Y₃N₂ (R3̄m, rhombohedral) by optB86b-vdW -> volume 18.2 Å³/atom
SrPrCoO₄ (I4mm, tetragonal) by r²SCAN (remark: 4f moments left out) -> net magnetic moment 0.00 μB/atom
ordered Zr₀.₅Ti₀.₅N (R3̄m, rhombohedral) by r²SCAN -> net magnetic moment 0.00 μB/atom
Ag2WO4 (Pnnm) by HSE -> formation energy -1.26 eV/atom; vs expt.: Ag2WO4 (phase not stated): formation enthalpy = -221.2 kcal/mol (298 K)
Cu₂Al₃ (P3̄m1, trigonal) by r²SCAN -> width of the hyperbolic range of photon energy 0.00 eV, chroma C* 2, lightness L* 80.5, redness a* 1, yellowness b* -2, least plasma energy over polarisations 5.80 eV
Sr₃HgN (Pm3̄m, cubic) by r²SCAN -> largest atomic moment 0.49 μB, magnetisation 0.00 T, size of the spin polarisation at Fermi level 0.00 %, lead of parallel spins over the best other order -123 meV per magnetic atom
ordered CuIn₀.₅Al₀.₅SeS (P1, triclinic) by r²SCAN+rVV10 -> net magnetic moment 0.00 μB/atom
cubic holmium(III) oxide by r²SCAN -> density 8.61 g/cm³, energy above competing phases -555 meV/atom; vs expt.: density = 8.41 g/cm³ (cubic, theoretical density)
Bi₂SbTe₃ (P3̄m1, trigonal) by r²SCAN+rVV10 -> volume 34.2 Å³/atom
La2C (R-3m), compare: elements by LDA -> theoretical band gap in LDA 0.00 eV
Ba3Al3N5 (P-1) by r²SCAN -> lattice thermal conductivity in its best direction at 300 K by the Boltzmann equation in r2SCAN 4.86 W/(m K)
RbNa2YI6 (C2) by r²SCAN+rVV10 -> bulk modulus 12 GPa
Sc₄Te₄Se (C2/m, monoclinic) by r²SCAN+rVV10 -> shear modulus 38 GPa, Young's modulus 92 GPa
SrY₂Se₄ (Pnma, orthorhombic) by r²SCAN+rVV10 -> net magnetic moment 0.00 μB/atom
HfTe2 (P-3m1) by vdW-DF-cx -> volume 29.0 Å³/atom
La₅SbTe₃I (I4mm, tetragonal) by r²SCAN+rVV10 -> shear modulus 22 GPa, Young's modulus 58 GPa
chalcopyrite silver aluminum telluride by r²SCAN+rVV10 -> lowest optical vibration at Γ 29 cm⁻¹, highest vibration at Γ, with the longitudinal shift 332 cm⁻¹, largest principal static permittivity 9.43
Ca2CdN2 (I4/mmm) by r²SCAN -> formation energy -0.68 eV/atom
Zr₄Pd₂O(111) (Fd3̄m, cubic) by GGA-PBEsol -> surface energy 1.91 J/m2
GdCuW₂O₈ (P1̄, triclinic) by r²SCAN+U -> highest vibration at Γ, without the longitudinal shift 924 cm⁻¹, share of the strongest infrared line in the strength of all 12 %, strength of the strongest infrared line 1294 km/mol per formula unit, strength per volume of all the infrared lines 68.90 km/mol per Å³
VMo₂C₂ (R3̄m, rhombohedral) by r²SCAN -> net magnetic moment 0.00 μB/atom
inverse trirutile Cr2WO6 (P42/mnm) by HSE -> theoretical least direct gap 3.08 eV
schiavinatoite (NbBO₄) by DD-r²SCANH with spin-orbit coupling -> theoretical band gap 4.76 eV
HgWN₂ (P6₃/mmc, hexagonal) by r²SCAN -> shear modulus 90 GPa, Young's modulus 235 GPa